As1 Se2 Tl1 [P21/c, #14] was studied in vdW-DF-cx, where its theoretical lowest direct bandgap equals 0.78 eV.